Computed values

B2GP-PLYP-D3(BJ)//ωB97X-D3(BJ) gives the gas-phase DI process e⁻ + FeF2(CO)2 → 2e⁻ + FeF2(CO)⁺ + CO (remark: not checked against measurements) a thermochemical threshold energy at 0 K of 10.37 eV. r²SCAN+rVV10 predicts that an O atom (in C4H12NO3Si; bonded to H and O; donating an H bond to O) of the adsorbed product of the step O-SiMe2(NMe2)* + O3 → O-SiMe(NMe2)(CH2-OOOH)* (earlier: SiMe2(NMe2)2 binds at O-H and loses NMe2 as HNMe2) on (101) surface of α-cristobalite SiO2 with a single-silanol density of 4.9 nm⁻² (coverage 0.61 per nm²) (remark: the product may have lower forms) has a bond length O-H of 0.98 Å, a bond length O-O of 1.40 Å, a hydrogen-bond length from H to its acceptor (donated to O) of 2.01 Å and a height above the adsorbate-free surface's top heavy atom of 1.1 Å.